First-principles data

hydroxylated α-Al2O3(0001), with 15.3 bridging OH per nm², recoil ejection of OH from the surface, kick along the outward normal to the group OH as a whole, which has 2 O-Al bonds to the surface and whose O lies 0.86 Å below the highest atom, 1.37 nm² cell at 0 K, one trajectory after a recoil of 8.56 eV
functional: r²SCAN molecular dynamics
remark: the fragment may still share charge with the slab where its flight was stopped
force pulling the OH fragment back toward the surface at 49.03 fs: 0.80 eV/Å
force pulling the OH fragment back toward the surface at 57.86 fs: 0.70 eV/Å